Computed values

- CHCCCHCHCC/Rh(100): r2SCAN+rVV10//rev-vdW-DF2 (remark: the same calculation in rev-vdW-DF2 missed its lab check) formation energy relative to CH4(g) and H2(g) 7.58 eV
- As• site back-bonded to two Ga and one As, near the interface of Al2O3 grown on As-terminated GaAs(001), 1.2 Å into the GaAs from interface 1, the upper As-terminated (001) face of GaAs against Al2O3, total charge 0, reaction: As• + HF → As-F + H: LC-ωPBE (remark: one path at one site in one model; the dangling bond's spin starts on another atom; an end point may not be fully relaxed; not checked against measurements) E(separated products) − E(separated reactants) 1.14 eV
- otherwise bare InAs(110), reaction CH3* + H* → CH4(g) (recombinative desorption) at two bonded surface atoms (In-CH3 and As-H), cell cross-section 1.57 nm² parallel to the surface: r2SCAN+rVV10 (remark: not checked against measurements) reaction energy with products at infinite separation -0.44 eV, pre-desorption reaction energy (to adsorbed products) -0.65 eV, energy needed to release the adsorbed product into the gas phase 0.21 eV
- bare GaN(10-10), P atom (bonded to 3 H, and to Ga of the surface) of intact adsorbed PH3, coverage 1.01 per nm²: PBEsol ΔSCF on r2SCAN+rVV10 geometries (remark: not checked against measurements) XPS chemical shift of P 2p3/2 vs. P bonded to 3 H in PH3(g) -0.31 eV
- a single Fe adatom at a B step (with a triangular microfacet) of Pd(111): PBEsol (remark: the same calculation in r2SCAN+rVV10 missed its lab check on metal adatoms; the program warned about an electronic state; one such structure, met by chance) atomic adsorption energy with respect to the isolated atom, once incorporated into or reconstructing the surface -5.563 eV
- 4H-silicon carbide, As-Mg pair (As_Si–Mg_Si), 4H polytype, charge 0, spin 1/2, on the quasi-cubic site of Si and the quasi-cubic site of Si, about C1 symmetry, nucleus: C with 4 Si at 1.88 to 1.90 Å, 2.87 Å from the atom with the most spin, the lower in isotropic coupling's size of 2 such: r2SCAN on HSE06 geometries (remark: in a test radical the isotropic part was over 25% off the all-electron value) A_iso(¹³C) 19.1 MHz, ¹³C anisotropic hyperfine parameter b (A∥ = a + 2b) 7.00 MHz
- (111) surface of iridium with 25% of its fcc hollows occupied by oxygen in a 2×2 superstructure, Mo atom (in Cl3MoO; bonded to O and 3 Cl, and to O of the surface) of reacted MoOCl4 (split into Cl3MoO (on Ir and O) and Cl (on Ir)), surface concentration Γ = 0.98 nm⁻²: r2SCAN ΔSCF on r2SCAN+rVV10 geometries (remark: not checked against measurements; other products may be lower; less sure for a transition metal in a compound) work-function-corrected Mo 3d5/2 binding-energy shift (φ of the adsorbate-free surface added) relative to Mo coordinated by O and 4 Cl in the free MoOCl4 molecule -4.41 eV, initial-state part of the Mo 3d5/2 shift (relative to Mo bonded to O and 4 Cl in gaseous MoOCl4, after adding the adsorbate-free surface's work function) -0.78 eV, final-state (screening) part of the Mo 3d5/2 shift (relative to Mo bonded to O and 4 Cl in gaseous MoOCl4, after adding the adsorbate-free surface's work function) -3.63 eV
- N6 Ta5 (P6_3/mcm), C interstitial, lowest-energy site, kick-out configuration with C on the N site, C coordinated by 1 N, host N displaced from lattice sites: r2SCAN (remark: the real crystal is probably full of vacancies, unlike this ideal one) ħω_min of the three C normal modes (frozen host) 71 meV, energy quantum of the second-highest of the three localised carbon vibrations with the host held fixed 83 meV, highest of the three localised-mode energies of carbon (frozen host) 125 meV
- CaMgSi2O6 in non-crystalline form, one He atom, at one cell's bottleneck, in a ring of 1 Ca, 2 Mg, 3 Si and 6 O atoms, centred 1.65 Å from the nearest atom of the undisturbed glass, closest contact He to Ca 2.12 Å: r2SCAN+rVV10 (remark: not checked against measurements; a learned potential made the glass; bonds of the glass change) percolation barrier for permeation through the glass, measured from the free gas 0.83 eV, diffusion barrier (highest point on the lowest-barrier path through the glass, relative to the lowest-energy site) 0.81 eV, ZPE-corrected minus uncorrected permeation barrier 0.07 eV
- α-molybdenum monoboride: RPBE + Boltzmann transport (remark: the same calculation in r2SCAN missed its lab check) λ_a at 295 K, electron mean free path from (ρλ)_a/ρ_ph,a 7.07 nm, λ_c at 295 K, electron mean free path from (ρλ)_c/ρ_ph,c 7.87 nm, current-weighted electron MFP along a at 295 K 7.65 nm, λ_e along c (current-weighted, T = 295 K) 8.28 nm
- gas-phase abstraction Ir(acac)(cod) + CH3 → Ir(cyclo[CH2CH2CHCHCH2CHCHCH])(acac) + CH4, acac: acetylacetonate, cod: 1,5-cyclooctadiene: PBE0-D3(BJ)//ωB97X-D3(BJ) (remark: the same calculation in ωB97M-V missed its lab check on transition metals' reaction enthalpies) enthalpy of reaction at 298 K -59.4 kJ mol⁻¹
- diamond (carbon), Ge–vacancy pair (Ge_C–V_C), charge -1, spin 1/2, about C2h symmetry, nucleus: C with 4 C at 1.52 to 1.56 Å, 1.52 Å from the atom with the most spin, mean of 4 alike: PBEsol on HSE06 geometries (remark: not a gapped ground state in this method) A_iso(¹³C) -4.24 MHz, ¹³C anisotropic hyperfine parameter b (A∥ = a + 2b) 1.37 MHz, ∫(ρ↑ − ρ↓) dV over the atom's Voronoi cell 0.007 electrons
- reaction Co(iPr-amd)2* → Co(iPr-amd)* + iPr-amd* on Co/Si-terminated CoSi(100) precovered with 1.9 N(CH3)2 per nm², 1.56 nm² cell, iPr-amd: N,N'-diisopropylacetamidinate: rev-vdW-DF2 (remark: this method missed its lab check on clean surfaces' barriers; close to its periodic image, so may depend on the cell's size; the barrier may be far too high, as the path may not begin at the reactant's lowest pose; the surface itself rearranges; the layer rearranges into a higher form than its reference, and a lower one may exist; only an estimate, as no saddle converged) activation energy (E_a) relative to the adsorbed reactant state 2.30 eV
- gaseous Hf(OMe)4(thf), name: tetramethoxo(tetrahydrofuran)hafnium: G0W0@ωB97X-D3(BJ)//ωB97X-D3(BJ) (remark: not checked against measurements) electron binding energy of occupied level 19, numbered downward from the highest with degenerate levels taken together 19.9 eV, electron binding energy of occupied level 20, numbered downward from the highest with degenerate levels taken together 20.3 eV, electron binding energy of occupied level 21, numbered downward from the highest with degenerate levels taken together 21.4 eV, electron binding energy of occupied level 22, numbered downward from the highest with degenerate levels taken together 24.1 eV, electron binding energy of occupied level 23, numbered downward from the highest with degenerate levels taken together 25.1 eV, electron binding energy of occupied level 24, numbered downward from the highest with degenerate levels taken together 29.4 eV
- hydroxylated rutile SnO2(110), with 4.7 terminal OH and 4.7 bridging OH per nm², etch step *Sn + *OH + HBr(g) → *Sn-Br + H2O(g) (HBr turning OH into H2O), computational cell spanning 1.29 nm² in the surface plane: r2SCAN+rVV10 (remark: sensitive to the slab's thickness; the saddle covers only a later part of the step) computed thin-slab bandgap (transition state, surface states included) 1.20 eV
- gas-phase silylation Rh(hfac)(CO)2 + SiH2Cl2 → Rh(SiHCl2)(CO)2 + Hhfac, Hhfac: hexafluoroacetylacetone (enol), hfac: hexafluoroacetylacetonate: PW6B95-D3(BJ)//ωB97X-D3(BJ) (remark: not checked against measurements) singlet TS enthalpy at 298 K with respect to the isolated reactants (step 2 of 2) 96.8 kJ mol⁻¹